Simulation summary

bare Ru(0001) surface, C atom (bonded to 3 H and C; one of 3 alike) of intact adsorbed NEt3, adsorbed at an areal density of 0.99/nm²
functional: RPBE ΔSCF on r2SCAN+rVV10 geometries
remark: its lab check passed, but had no case like this; the hole is probably overscreened in this small cell; a charge-transfer final state, so the main line may lie higher
C 1s core-electron binding energy (CEBE) from E<sub>F</sub> on a scale anchored to one measured line: 285.58 eV

amorphous In-Ga-Zn oxide (In:Ga:Zn = 5:1:3), O atom (neighbours In at 2.09 Å (which has 5 O), In at 2.11 Å (5 O), In at 2.15 Å (5 O); 1.93 Å from the defect) at an O vacancy (charge +2; the missing O was bonded to 4 In; nearest metals In at 2.1 Å, In at 2.4 Å, In at 2.5 Å, In at 2.6 Å and Zn at 3.7 Å)
functional: r2SCAN ΔSCF
remark: not checked against measurements; a learned potential made the glass; without the cell's charged background, about 0.2 eV higher per unit of positive charge
O 1s binding energy relative to the average for oxygen in the defect-free film: 0.09 eV

alpha-aluminum(III) oxide (R-3c), F<sub>O</sub>–F<sub>O</sub> pair, global-minimum configuration found for each charge state
functional: HSE06 hybrid DFT
remark: it may have changed its form; not checked against measurements
ε(0/-2) − E<sub>VBM</sub> at +2% biaxial (001) strain: 7.423 eV

monoclinic (P21/c) ZrO2 with In on 6.25% of the cation sites and compensating vacancies on 1.56% of the O sites, stress-free, one quasi-random Zr30In2O63 cell
functional: r2SCAN+rVV10
remark: not checked against measurements
energy referenced to the polar Pca21 structure: -32.4 meV per formula unit

Sr<sub>3</sub>Zr<sub>2</sub>O<sub>7</sub> in the Ruddlesden-Popper structure, (001) film at -2% biaxial strain, space group Cmc21
functional: r2SCAN+rVV10
remark: not checked against measurements
E(strained) − E(stress-free): 85.7 meV per formula unit
average biaxial stress (+ tensile, − compressive): -3.7 GPa

niobium diboride (P6/mmm), vacancy-assisted copper migration, substitutional on the Nb site, paired with V_Nb
functional: optB86b-vdW on r2SCAN geometries
remark: not checked against measurements; activation energies built on it missed their lab check
barrier to migration parallel to the (001) plane: 5.04 eV
upper bound on the barrier to 3D long-range migration, E<sub>m</sub>: 8.10 eV
maximum saddle-point energy of the dopant-moving jumps, with the lowest dopant–vacancy pair as zero: 5.04 eV

the reaction cyclo[CH2CH2CH2CH2CH]* → cyclo[CH2CH2CH2CHCH]* + H* on Si-terminated NbSi2(10-12)
functional: r2SCAN+rVV10//rev-vdW-DF2
remark: the same calculation in rev-vdW-DF2 missed its lab check
transition-state energy relative to the adsorbed reactant: 1.15 eV

trinickel aluminide (Pm-3m), one C atom captured by the Al monovacancy, C in 6-fold Ni coordination
functional: r2SCAN meta-GGA
remark: run without spin, though r2SCAN would give the crystal moments; rough, from a coarse k-mesh
relaxation volume ΔV<sub>rel</sub>: 2.7 Å3

the aqueous equilibrium [Ga(C4H5O6)(H2O)5]²⁺ ⇌ [Ga(C4H4O6)(H2O)4]⁺ + H2O + H⁺, ligand, in any protonation state: L-tartrate
functional: ωB97M-V/SMD//B3LYP-D4 with 12 explicit outer waters
remark: this method missed its lab check; the method's mean absolute error on like measurements is 1.6 log units
acid ionization constant (pK_a) at 25 °C: 0.9
standard Gibbs free energy of reaction at 25 °C: 5.0 kJ/mol

RhCl3 + CH3CH2I + H2 thermal ALD of Rh on an Rh(111) substrate, reactants dosed in the order listed, doses: 10 Pa for 2 s then 100 Pa for 10 s then 100 Pa for 10 s, with 5 s purges
functional: a mean-field microkinetic model on optB88-vdW//rev-vdW-DF2 (worse than guessing on published processes)
remark: this model missed its lab check; unlimited, CVD-like growth from an endless supply of gas
net growth per cycle (GPC) of Rh at 300 °C: 5.1 atoms/nm²
net growth per cycle (GPC) of Rh at 400 °C: 56 atoms/nm²

aqueous half-reaction [MoO3F(H2O)2]⁻ + e⁻ ⇌ [MoOF(OH)4]²⁻
functional: ωB97M-V/SMD//B3LYP-D4 with 12 explicit outer waters
remark: the method's mean absolute error on like measurements is 0.19 V
E°_red (vs. SHE): -0.32 V

the reaction Ni(PF3)3* → Ni(PF3)2* + PF3* on Si-terminated NiSi2(111)
functional: rev-vdW-DF2
remark: the saddle has no imaginary mode on a rigid slab
breaking Ni-P bond distance at the TS: 2.72 Å
net Bader charge of the adsorbate at the transition state: -0.28 e
ΔZPE‡ (forward): -0.02 eV

dried amorphous SiO<sub>2</sub> with strained, exposed Si sites, 1.4 free OH/nm² and adsorbed MoOCl<sub>4</sub>, coverage 0.69 per nm², reacted: its Mo on 1 O, its O on 1 Si, inserted into a surface bond, and in the surface 1 Si-O bond opened
functional: RPBE-D3//r2SCAN+rVV10
remark: the same calculation in r2SCAN+rVV10 missed its lab check; one small patch, and a learned potential made the glass; the surface is metastable, as it has a lower form; other products may be lower
adsorption energy of the reacted state relative to the gas-phase molecule (negative if exothermic): -1.10 eV

low-density non-crystalline InGaZnO<sub>4</sub> (mass density 5.24 g/cm³), O atom (bonded to 2 In and 1 Zn; 3.01 Å from the defect) at an O vacancy (charge +2; the missing O was bonded to 1 In, 1 Ga and 1 Zn; nearest metals In at 1.8 Å, Zn at 2.1 Å, Ga at 2.5 Å, Zn at 2.8 Å and Zn at 3.1 Å)
functional: r2SCAN meta-GGA
remark: not checked against measurements; a learned potential made the glass; includes a lasting rearrangement of the glass; without the cell's charged background, about 0.2 eV higher per unit of positive charge; with the core hole its sign may differ
initial-state O 1s core-level binding energy shift relative to the O average in the defect-free film: 0.15 eV
defect-induced initial-state shift in the O 1s binding energy of the same atom: -0.06 eV

(111)-oriented SrTiO<sub>3</sub>/LaAlO<sub>3</sub> perovskite superlattice, space group I-4, 1 then 1 cation planes repeated, stress-free, pseudocubic axes c ≥ b ≥ a
functional: GGA-PBEsol
remark: the same calculation in PBEsol on the r2SCAN+rVV10 structure missed its lab check; its symmetry isn't settled
ε<sub>∞</sub> along a: 5.18
optical dielectric constant along the b axis: 5.18
ε<sub>∞</sub> (E ∥ c): 5.30

α-molybdenum monoboride
functional: rev-vdW-DF2
highest phonon wavenumber, LO-TO splitting not included: 676 cm^-1
zero-point vibrational energy: 0.071 eV/atom
phonon entropy at 298 K per mole of formula units: 33.6 J/(mol K)

HCO(ads) → CH(ads) + O(ads) on the Ir(211) surface
functional: r2SCAN+rVV10//rev-vdW-DF2
remark: the same calculation in rev-vdW-DF2 missed its lab check
transition-state energy relative to the adsorbed reactant: 0.95 eV

H interstitial in 1:2:1 (In:Ga:Zn) amorphous In-Ga-Zn oxide, 171-atom supercell, sample 2
functional: HISS + transition-state theory with r2SCAN prefactors
remark: a learned potential made the glass; the activation energy is too high, to judge by measurements; the highest saddle's energy is only estimated
log₁₀(D / cm² s⁻¹) in charge state +1 at 100 °C: -19.5
log₁₀(D / cm² s⁻¹) in charge state +1 at 200 °C: -15.6
log₁₀(D / cm² s⁻¹) in charge state +1 at 300 °C: -13.2
log₁₀(D / cm² s⁻¹) in charge state +1 at 400 °C: -11.5

amorphous In-Ga-Zn-O (In:Ga:Zn = 2:3:1), In atom (neighbours O at 2.10, 2.12, 2.14, 2.17 and 2.23 Å; nearest metal Ga at 3.15 Å; 2.13 Å from the defect) at an O vacancy (charge +1; the missing O was bonded to 1 In and 2 Ga; nearest metals Ga at 1.7 Å, In at 2.1 Å, Ga at 2.3 Å, Ga at 3.2 Å and Ga at 3.7 Å)
functional: HSE06 on r2SCAN geometries
remark: a learned potential made the glass; this form is never the stable one in HSE06
l = 0 component of the spin population in the atom's PAW augmentation sphere: 0.014 electrons
p contribution to the atom's net spin in its projector augmented-wave (PAW) sphere: 0.016 electrons
d-projected spin population within the atomic PAW sphere: 0.009 electrons

O⁺ fragment ion production via e⁻ + LaO(OH) → La(OH) + O⁺ + 2e⁻ in the gas phase
functional: B2GP-PLYP-D3(BJ)//ωB97X-D3(BJ)
remark: not checked against measurements
thermochemical threshold at 0 K: 20.76 eV

perovskite (CaTiO<sub>3</sub>)_8 cell with 1 O missing and Sc occupying 2 of the Ti positions, lowest-energy configuration found, zero stress, space group P1, pseudocubic axes with a ≤ b ≤ c
functional: DFT-LDA
remark: not checked against measurements; the cell is polar, so this may be a frozen ferroelectric's response; includes local shifts around the defects
ionic polarization P<sub>ion</sub> (nominal charges): 12.6 μC/cm²

am-Ga<sub>2</sub>O<sub>3</sub>, Ga atom (neighbours O at 1.84, 1.89, 1.93, 2.03 and 2.07 Å; nearest metal Ga at 2.91 Å; 5.22 Å from the defect) at an O vacancy (charge +1; the missing O was bonded to 3 Ga; nearest metals Ga at 1.9 Å, Ga at 2.2 Å, Ga at 2.6 Å, Ga at 2.7 Å and Ga at 2.9 Å)
functional: LAK on r2SCAN geometries
remark: a learned potential made the glass; this form is never the stable one in HSE06
l = 0 component of the spin population in the atom's PAW augmentation sphere: 0.002 electrons
p contribution to the atom's net spin in its projector augmented-wave (PAW) sphere: 0.001 electrons
d-projected spin population within the atomic PAW sphere: 0.001 electrons

Zr3Si (P42/n)
functional: rev-vdW-DF2
shortest Si-Zr interatomic distance: 2.746 Å
nearest-neighbour Zr-Zr distance: 2.964 Å

gaseous LaI2(OH), name: hydroxodiiodolanthanum
functional: binary-encounter-Bethe (BEB) theory on Hartree-Fock orbitals with an ωB97M-V threshold
remark: not checked against measurements; Hartree-Fock's electronic state may differ from DFT's
electron-impact total ionization cross section (TICS) at 70 eV: 17.3 Å²
electron-impact total ionization cross section (TICS) at 100 eV: 16.0 Å²
electron-impact total ionization cross section (TICS) at 200 eV: 11.9 Å²
electron-impact total ionization cross section (TICS) at 500 eV: 6.71 Å²
electron-impact total ionization cross section (TICS) at 1000 eV: 4.00 Å²